First-principles data

Formula; Space group; Case; Theory; Remark; Result
Ti7W2C6Sb2; C2/m; -; DFT (PBEsol); -; "density 7.61 g cm⁻³; E_hull (compound itself excluded from the hull) 65 meV/atom; N(EF) 0.45 per eV per atom"
SnNiSm(101); Pnma; spin polarization neglected; DFT (r2SCAN); -; surface formation energy 1.0 J/m^2
Ac4PoTe5; Pmc21; -; r²SCAN+rVV10; -; compression modulus 47 GPa
Al4LiNa3Te8; P-4; -; DFT (r2SCAN); -; heat of formation -0.8 eV per atom
Ni27CsGe9Te18; P-6m2; -; r²SCAN+rVV10; -; average volume per atom 23 Å³/atom
LiPaO3; R-3c; -; DFT (r2SCAN); -; total magnetic moment per atom 0.0 Bohr magnetons per atom
Ga2AlN3; I-4m2; -; r²SCAN+rVV10; -; total magnetic moment per atom 0.0 Bohr magnetons per atom
Ti4Al2Bi; P4/nmm; -; DFT (PBEsol); -; heat of formation -0.3 eV per atom
MnMgCsSbO6; P-1; -; a learned potential, on slabs that it relaxed and DFT didn't; -; "mean surface energy γ of the equilibrium morphology (slabs relaxed by ML force field, not by DFT) 0.77 J/m^2; relative area of the predominant {hkl} family on the equilibrium crystal shape (ECS), from MLIP-optimized slabs without DFT reoptimization 23 %; flatness of the Wulff polyhedron based on surface slabs relaxed only with a machine-learned force field 1.01; elongation of the Wulff polyhedron based on surface slabs relaxed by a machine-learned force field instead of DFT 1.58; ECS sphericity from MLFF-relaxed slabs without DFT relaxation 0.90"
BiCuK2(100); Cmcm; -; DFT (r2SCAN); -; surface formation energy 0.2 J/m^2
GeNb7S16(010); P-1; -; r²SCAN+rVV10; -; surface formation energy 0.2 J/m^2
Ti4Tl2C3; P-3m1; -; DFT (r2SCAN); -; heat of formation -0.7 eV per atom
NbKTe2; P6_3/mmc; -; optB86b-vdW; -; "density 5.79 g cm⁻³; E_hull (compound itself excluded from the hull) 22 meV/atom"
Bi4MgSr7I4; Pc; neutral I vacancy defect (Vac_I), I-rich conditions; r²SCAN+rVV10; -; defect formation energy 3.8 eV
copper metavanadate(100); P2_1/c; -; DFT (r2SCAN); perhaps lowered by a distortion; surface formation energy 0.5 J/m^2
ordered In2Se2.5S0.5; Imm2; -; DFT (r2SCAN); -; "density 5.54 g cm⁻³; E_hull (compound itself excluded from the hull) 19 meV/atom; cohesive energy Ec 3.20 eV per atom"
Al3Si2; P4_132; -; DFT (r2SCAN); -; total magnetic moment per atom 0.0 Bohr magnetons per atom
B19 IrW(001); -; -; DFT (r2SCAN); on (001), next to Ir and W; "dissociative adsorption barrier of gas-phase H2O (r2SCAN) 0.13 eV; energy barrier for H2O dissociation from the molecularly adsorbed state (r²SCAN) 0.56 eV; H2O dissociation TS energy (r2SCAN) 0.13 eV; r²SCAN co-adsorption energy of adjacent H2O fragments -0.74 eV"
Y3Zr2Pt3; P63/mcm; -; DFT (r2SCAN); -; "shear modulus μ 28 GPa; elastic modulus (E) 77 GPa"
Ni7FeN(001); Pmma; -; DFT (r2SCAN); -; adsorption energy of the undissociated H2O molecule with the r²SCAN meta-GGA -0.18 eV
calcium thioaluminate; Fddd; -; r²SCAN+U ΔSCF; -; Stokes shift ΔS for Ce³⁺ ions 0.09 eV
Gd8Si4O19; P1; neutral Si vacancy, Si-rich; DFT (r2SCAN); -; defect formation energy 4.2 eV
Cu2BiSbS4(012); P2_1/m; -; r²SCAN+D4; -; surface formation energy 0.5 J/m^2
ordered Cd0.25Zn0.75O; P-43m; -; hybrid DFT (HSE06); -; average volume per atom 13 Å³/atom